First-principles data

* otherwise clean GaN(10-10), reaction SiH4(g) + NH2* → NH(SiH3)* + H2(g) (exchange with a surface group; the molecule's Si atom gives one of its own H atoms to the leaving group, and takes the surface's) at a surface Ga atom, a neighbouring N bears H, 1.32 nm² cell: rev-vdW-DF2//r2SCAN+rVV10 (remark: not checked against measurements; other bonds change too; the reference surface relaxed to a lower form; the surface rearranged as it relaxed) reaction energy with both reactants and products at infinite separation -1.30 eV, reaction energy excluding product desorption (separated reactants to adsorbed products) -1.37 eV, product desorption energy 0.07 eV
* elementary step CHCHO* + * → C2H2* + O* on Rh(100): r2SCAN+rVV10//rev-vdW-DF2 (remark: not checked against measurements) reaction energy for separately adsorbed reactants and products -0.40 eV
* splitting of chemisorbed CH2CH(CH2)NH2 into adsorbed CH2CH(CH2)NH and a hydrogen adatom on Al-terminated NiAl(100): rev-vdW-DF2 (remark: not checked against measurements) reaction energy for separately adsorbed reactants and products -0.87 eV
* amorphous SiBCN with 8% H (modelled as Si28B24N54C8H10), reaction B-C + HBr → B-Br + H-C of one molecule with one B-C bond, at one 1.63 Å bond picked for a low transition state, with the attacked B bonded to 2 N and 1 C, and the leaving C to 3 B and 1 Si at angles of 99°, 117° and 120° to the bond: PBE0-D3(BJ) on r2SCAN+rVV10 geometries (remark: the same calculation in r2SCAN+rVV10 missed its lab check on reaction energies; the glass is a bond-switching model; this glass's gap and easiest reactions may be those of defects; the molecule splits at another bond first) reaction energy relative to the gas-phase molecule and the pristine glass (negative = exothermic) 0.63 eV
* H-saturated Si(100)-(2×1) dimer surface, one H per dimer atom, reaction Si-H* + MnCp2 → Si-Mn(C5H5)* + CpH (ligand exchange on a hydrogen-ended surface), surface cell area 1.18 nm²: HSE06-D3(BJ)//r2SCAN+rVV10 (remark: not checked against measurements; the path was followed in a higher electronic state) reaction energy excluding product desorption (separated reactants to adsorbed products) -0.28 eV, product desorption energy 0.22 eV
* step Al(N,N'-dimethylacetamidinate)(C2H5)2* → Al(C2H5)2* + N,N'-dimethylacetamidinate* on Al-terminated Ni2Al3(10-11), Me-amd: N,N'-dimethylacetamidinate: RPBE//rev-vdW-DF2 (remark: this method puts whole depositions too far uphill) reaction energy for separately adsorbed reactants and products -0.68 eV
* reaction CH3NH2* → CH3NH* + H* on Al-terminated D023-ZrAl3(110): optB88-vdW//rev-vdW-DF2 (remark: not checked against measurements) reaction energy for separately adsorbed reactants and products -0.82 eV
* reaction H2O* + O* → 2 OH* on Si-terminated NbSi2(10-12) precovered with 13.7 O per nm², 1.53 nm² surface supercell: r2SCAN+rVV10//rev-vdW-DF2 (remark: not checked against measurements; the surface itself rearranges; the layer rearranges into a lower form than its reference; the layer rearranges into a higher form than its reference, and a lower one may exist; the layer has a lower arrangement that the search missed; may include a further rebuilding of the surface) reaction energy for separately adsorbed reactants and products -2.90 eV
* the reaction Ru(chd)(CO)3* + O* → Ru(cyclo[CH2CHCHCHCHCH])(CO)3* + OH* on Ru(10-15), chd: 1,3-cyclohexadiene: optB88-vdW//rev-vdW-DF2 (remark: this method puts whole depositions too far uphill; an adsorbate's ring lies on the surface, and has nearly left its metal) reaction energy for separately adsorbed reactants and products -0.32 eV
* β-Ga2O3 (010), clean surface, ligand transfer O* + TiF4 → O-TiF3* + F*, which hands F to a top Ga atom (originally bonded to 3 O), surface unit cell of 1.37 nm²: HSE06-D3(BJ)//r2SCAN+rVV10 (remark: not checked against measurements; includes a rearrangement of the surface; other bonds change too; the surface is metastable, as it has a lower form) reaction energy relative to the separated reactants, at the most favorable site found -3.90 eV
* reaction Zr(N(CH3)2)3(Cp)* → Zr(CH3NCH2)(N(CH3)2)2(Cp)* + H* on Si-terminated ZrSi2(021) (axes c < a < b): r2SCAN+rVV10//rev-vdW-DF2 (remark: this method puts whole depositions too far uphill) reaction energy for separately adsorbed reactants and products -1.28 eV
* reaction dmap* → CH3N(CH3)CH2C(CH3)O* + H* on Al/Cu-terminated η2-CuAl(001) (axes b < c < a), dmap: 1-dimethylamino-2-propoxide: r2SCAN+rVV10//rev-vdW-DF2 (remark: not checked against measurements) reaction energy for separately adsorbed reactants and products 0.34 eV
* F-covered Si0.5Ge0.5(100) surface (2×1, 1 F on each dimer atom), etch step (*GeF)(*Si)2SiF + F2(g) → (*Si)2SiF2 + *GeF2 (F2 breaking the Si-Ge dimer bond), Si site with initial bond lengths Si–F 1.59 Å, Si–Si 2.35 and 2.35 Å, Si–Ge 2.47 Å, cleavage of the 2.47 Å bond, 1.22 nm² surface cell: rev-vdW-DF2//r2SCAN+rVV10 (remark: not checked against measurements; one random arrangement of the alloy) reaction energy from separated reactants to product -7.26 eV
* decomposition SiH3OCH(CH3)2* → CH3CH(CH3)O* + SiH3* on Si/Ti-terminated C54-structured TiSi2(131) (axes a < b < c): rev-vdW-DF2 (remark: not checked against measurements) reaction energy for separately adsorbed reactants and products -0.80 eV
* Si2H6(ads) → 2 SiH3(ads) on Mo(110) with 6.2 preadsorbed I atoms per nm², 1.12 nm² surface supercell: rev-vdW-DF2 (remark: not checked against measurements; it may split as it lands; an adsorbed state may be short-lived) reaction energy for separately adsorbed reactants and products -1.44 eV
* CHCHCH(ads) → CHCHC(ads) + H(ads) on Al/Cu-terminated θ-CuAl2(101): r2SCAN+rVV10//rev-vdW-DF2 (remark: not checked against measurements; the surface itself rearranges) reaction energy for separately adsorbed reactants and products 0.05 eV
* SiIN(C(CH3)(NCH3))(CH3)(ads) → Me-amd(ads) + SiI(ads) on NiSi(010) with Ni/Si termination (axes b < a < c), Me-amd: N,N'-dimethylacetamidinate: RPBE//rev-vdW-DF2 (remark: not checked against measurements) reaction energy for separately adsorbed reactants and products -0.90 eV
* As2Se3 in non-crystalline form, reaction As-Se + HF → As-F + H-Se of one molecule with one As-Se bond, arithmetic mean across 3 typical bonds: PBE0-D3(BJ) on r2SCAN+rVV10 geometries (remark: the same calculation in r2SCAN+rVV10 missed its lab check on reaction energies; a learned potential made the glass) reaction energy relative to the gas-phase molecule and the pristine glass (negative = exothermic) 0.53 eV
* SiH3Cl* → SiH2Cl* + H* on Si-terminated IrSi(011) (b < a < c) with 8.9 Cl nm⁻² preadsorbed, 1.57 nm² surface supercell: rev-vdW-DF2 (remark: not checked against measurements; the layer rearranges into a higher form than its reference, and a lower one may exist) reaction energy for separately adsorbed reactants and products -1.15 eV
* SiCH3* + H* -> CH4* + Si* step on the Pt(111) slab: rev-vdW-DF2 (remark: not checked against measurements) reaction energy for separately adsorbed reactants and products 0.80 eV
* otherwise clean GaAs(110), strained by +1.5% in its plane, reaction H* + H* → H2(g) (recombinative desorption) at two bonded surface atoms (Ga-H and As-H), 1.39 nm² cell: r2SCAN+rVV10 (remark: not checked against measurements) overall reaction energy, products separated 0.19 eV, ΔE(ads. products), pre-desorption reaction energy 0.11 eV, product desorption energy 0.08 eV
* Ge(100)-(2×1), with one H on each dimer atom, etch step (*Ge)GeH3 + *Ge-H → *Ge + *Ge + GeH4(g) (GeH4 leaving, with a neighbour's H; once the site has reacted with 2 H2), 1.28 nm² cell: HSE06-D3(BJ)//r2SCAN+rVV10 (remark: r2SCAN+rVV10 missed its lab check on desorption; may include the relief of strain in an etched pit) ΔE for the reaction giving separated products 1.59 eV, desorption energy of the gas-phase product 0.39 eV
* hydroxylated monoclinic HfO2(-111), with 2.3 terminal OH, 2.3 bridging OH and 2.3 H2O per nm², reaction O-H* + SiH3(NiPr2) → O-SiH3* + HNiPr2 (first ligand exchange), 1.31 nm² cell: RPBE//r2SCAN+rVV10 (remark: not checked against measurements; the by-product is still bonded) reaction energy excluding product desorption (separated reactants to adsorbed products) 0.77 eV, product desorption energy -0.28 eV
* bond-breaking step that turns adsorbed CH3N into adsorbed CH2N plus hydrogen adatom on Si/Ti-terminated Ti5Si3(0001): optB88-vdW//rev-vdW-DF2 (remark: not checked against measurements; the program warned about an electronic state) reaction energy for separately adsorbed reactants and products -0.64 eV
* surface reaction RuF5(ads) + AlCl2(ads) → RuF4(ads) + AlCl2F(ads) on Al/Ru-terminated RuAl(110): RPBE//rev-vdW-DF2 (remark: this method puts whole depositions too far uphill) reaction energy for separately adsorbed reactants and products -1.59 eV
* organosilicate glass (SiCOH) with CH2 as a quarter of its bridges (modelled as Si32C16O48H32), reaction Si-O + CH3OH → Si-OCH3 + H-O of one molecule with one Si-O bond, at one 1.64 Å bond picked for a low transition state, with the attacked Si bonded to 3 O and 1 C, and the leaving O to 2 Si at an angle of 131° to the bond: r2SCAN on r2SCAN+rVV10 geometries (remark: the same calculation in r2SCAN+rVV10 missed its lab check on reaction energies; the glass is a bond-switching model) reaction energy relative to the gas-phase molecule and the pristine glass (negative = exothermic) 0.61 eV
* clean AlN(000-1) with a 2×2 Al-adatom reconstruction, reaction GeH4(g) → GeH3* + H* (dissociative adsorption; GeH3 goes to the Al adatom and H to the N rest atom) at an adatom and the nearest rest atom (bare Al and bare N), surface cell area 1.00 nm²: r2SCAN+rVV10 (remark: not checked against measurements; other bonds change too; the product isn't quite the equation's) reaction energy relative to the separated reactants -2.07 eV
* reaction Hf(cyclo[CCHCHCHCH])(NH)Cl* → Hf(cyclo[CCHCHCHCH])(NH)* + Cl* on Hf/N-terminated HfN(100): RPBE//rev-vdW-DF2 (remark: this method puts whole depositions too far uphill) reaction energy for separately adsorbed reactants and products 0.32 eV
* unpassivated NiO(100) surface, etch step *OH + *OH → *O + H2O(g) (H2O forming from OH and a neighbouring OH; once the site has reacted with 2 HF), surface unit cell of 1.38 nm²: rev-vdW-DF2//r2SCAN+rVV10 (remark: not checked against measurements; no Hubbard U; the initial surface may have a lower form; the reference surface relaxed to a lower form) ΔE_rxn including desorption of the products 1.28 eV
* the reaction CH3O* → HCHO* + H* on Si-terminated Mo5Si3(110): RPBE//rev-vdW-DF2 (remark: not checked against measurements) reaction energy for separately adsorbed reactants and products 0.20 eV
* a-SiO2 with 4.1 OH/nm², etch step (*O)2SiF2 + HF(g) + NH3(g) → (*O)SiF3 + *OH + NH3(g) (HF breaking the Si-O back bond, with NH3 as the proton's relay; once the site has reacted with 1 HF), initial first coordination shell of one Si: F at 1.57, 1.57 Å and O at 1.61, 1.61 Å, in-plane cell area 1.45 nm²: ωB97M-V//r2SCAN+rVV10 (remark: not checked against measurements; one patch of a glass that a learned potential made; one site of one small amorphous model; the surface is metastable, as it has a lower form) energy of the separated products relative to the separated reactants -0.34 eV, ΔE (separated reactants → separated products, best site) -0.58 eV, E(adsorbed products) − E(separated reactants) -1.02 eV
* reaction N2H4* → 2 NH2* on Ir(111) precovered with 2.5 Me-amd per nm², 1.61 nm² cell, Me-amd: N,N'-dimethylacetamidinate: rev-vdW-DF2 (remark: not checked against measurements) reaction energy for separately adsorbed reactants and products -0.95 eV